DFT results

We ran scalar-relativistic r2SCAN on an isolated pair of neutral Ni and Mo atoms (lowest electronic state found, spin-unrestricted) and found that its net number of unpaired spins at a separation of 0.25 Å is 2, its net number of unpaired spins at a separation of 0.3 Å is 0.00, its net number of unpaired spins at a separation of 0.35 Å is 2, its net number of unpaired spins at a separation of 0.4 Å is 2, its net number of unpaired spins at a separation of 0.45 Å is 2 and its net number of unpaired spins at a separation of 0.5 Å is 2.
We ran DD-RSH-CAM on Zn incorporated on the Ta sublattice (ZnTa) in ferroelectric lithium tantalate (#161) (remark: this charge state isn't settled) and found that its d_min(Zn–O), q = +3 is 1.86 Å, its Δr(Zn) from the lattice site, q = +3 is 1.80 Å, its d_min(Zn–O), q = +2 is 1.84 Å, its Δr(Zn) from the lattice site, q = +2 is 1.04 Å, its d_min(Zn–O), q = 0 is 1.90 Å and its Δr(Zn) from the lattice site, q = 0 is 0.57 Å.
When Ge on C's site in 4H-SiC (P63mc) (4H polytype, hexagonal (h) C site, neutral, 1e20 defects/cm³) is calculated with PBEsol (partly with r2SCAN force constants) + T-matrix and Boltzmann transport (remark: the same calculation in r2SCAN missed its lab check), the lattice thermal conductivity perpendicular to the c axis at 300 K is 176 W/mK and the lattice thermal conductivity along the c axis at 300 K is 158 W/mK.
We ran transition-state theory on r2SCAN+rVV10 on the reaction O-[C3H9Si]* + Hf(NMe2)4 → O-Hf(NMe2)3* + [C3H9Si]NMe2 (Hf(NMe2)4 = tetrakis(dimethylamido)hafnium) at a full inhibitor layer of (diethylamino)trimethylsilane (bound by SiMe3(NEt2) + H* → SiC3H9* + C4H11N; 2.5 per nm²), less one molecule per cell, on amorphous HfO2 surface with an OH density of 6.7 nm⁻² (1.19 nm² surface unit cell, gas-phase pressure of 10 Pa) (remark: not checked against measurements; an unconfirmed saddle; one patch of a glass that a learned potential made; other bonds change too; with estimated vibrations) and found that its log10 of the pre-exponential factor for the reaction from the adsorbed state in s⁻¹ at 250 °C is 7.5 and its log10 of the rate constant from the adsorbed state in s⁻¹ at 250 °C is -6.5.
We ran harmonic transition-state theory on RPBE//rev-vdW-DF2 on the reaction Ru(EtCp)(dmpd)* → Ru(EtCp)* + dmpd* on Ru(0001) precovered with 10.1 H per nm² (1.59 nm² cell, dmpd: 2,4-dimethylpentadienyl) (remark: the search may have missed a lower arrangement of the layer; any barrier to entering the layer is left out; only an estimate, as no saddle converged; may be too fast, as any rise to the separated fragments isn't counted; further bonds break past the saddle) and found that its log₁₀ of the reaction probability per gas-surface collision at 300 °C, without blocking by the layer is -19.6.
We ran LAK on r2SCAN geometries on a Ga atom (with a share of the trapped electrons; neighbours O at 1.88, 1.93 and 1.96 Å; nearest metal Zn at 2.66 Å; 1.68 Å from the defect) at an O vacancy (charge 0; the missing O was bonded to 1 Ga and 2 Zn; nearest metals Zn at 1.5 Å, Ga at 1.7 Å, Zn at 1.9 Å, Zn at 3.2 Å and Zn at 3.5 Å) in amorphous InGaZnO4 generated with a cooling rate of 3 K/ps (remark: such values missed their lab check; a learned potential made the glass) and found that its ⁷¹Ga quadrupole coupling constant (C_Q) is -23.1 MHz and its η (EFG) is 0.47.
When diffusion of the O self-interstitial in bulk monoclinic ZrO2 (q = -2) is calculated with HSE06 (remark: not checked against measurements; no finite-size charge correction), the E_m is 0.22 eV.
We ran r2SCAN+rVV10 on zb-AlN:Sc with Sc on 25% of cation sites (unstressed, disorder represented by a single Al36Sc12N48 quasirandom cell) (remark: not checked against measurements) and found that its energy referenced to the wurtzite polymorph is 32.5 meV per formula unit.
We ran rev-vdW-DF2//r2SCAN+rVV10 on the removal of one surface atom as PtBr2(g) on clean Pt(111) surface after uptake of 15.0 Br atoms/nm² (surface unit cell of 0.80 nm²) (remark: not checked against measurements; a rebuilt layer, which a real surface needn't reach; an upper bound) and found that its lowest-energy removal cost among the sites examined, any ligands taken off the surface is 2.40 eV.
We ran optB88-vdW//rev-vdW-DF2 on bromine transfer from adsorbed SiH3Br to the Si-terminated (10-11) surface of hexagonal MoSi2 to form adsorbed SiH3 (remark: not checked against measurements; the surface itself rearranges) and found that its ΔE of reaction with adsorbates at infinite separation is -0.97 eV.
When the BO adsorbate on Rh(111) is calculated with rev-vdW-DF2 (remark: this method missed its lab check), the ΔE_form with BH3, H2O and H2 gases as the energy reference is -2.12 eV.
When gaseous InClBr (name: bromochloroindium) is calculated with ωB97M-V//ωB97X-D3(BJ), the indium 5s content of the orbital containing the added electron in the relaxed negative ion is 42 %, the bromine 4p content of the orbital containing the added electron in the relaxed negative ion is 25 %, the chlorine 3p content of the orbital containing the added electron in the relaxed negative ion is 16 %, the indium 5p content of the orbital containing the added electron in the relaxed negative ion is 13 % and the r.m.s. radius of the attached electron's orbital in the geometry-optimised anion is 2.3 Å.
When gaseous TaS⁻ (triplet, anion of: tantalum monosulfide) is calculated with ωB97M-V//ωB97X-D3(BJ) (remark: the singlet is spin-contaminated, so the true gap is probably about twice this; spin-contaminated), the electronic energy difference (singlet minus triplet) is 0.37 eV.
When gas-phase elimination of atomic fluorine from SeF5⁺ yielding SeF4⁺ is calculated with ωB97M-V//ωB97X-D3(BJ) (remark: not checked against measurements), the D(0 K) is 2.77 eV.
We ran r2SCAN on r2SCAN+rVV10 geometries on a surface Ir atom (bonded to 9 Ir, and to C of the adsorbate; 1.2 Å below the adsorbate-free surface's top heavy atom; one of 2 alike) beside reacted Mo(CO)6 (split into C5MoO5 (on Ir and O) and CO (on Ir)) on Ir(111), with a quarter layer of O in fcc hollows (2×2) (coverage 0.98 per nm²) (remark: other products may be lower) and found that its ground-state Bader charge of Ir is 0.07 e, its QTAIM charge of Ir in the presence of the core hole, including the hole's charge is -0.09 e and its difference between the highest and lowest initial-state Ir 4f7/2 shifts of like atoms is 0.18 eV.
When the gas-phase ion-pair formation e⁻ + WCpH2 → WH2⁺ (rearranged) + Cp⁻ + e⁻ is calculated with CCSD(T)//ωB97X-D3(BJ) (remark: not checked against measurements; a ground state's spin is unsure), the thermochemical onset at 0 K is 10.68 eV.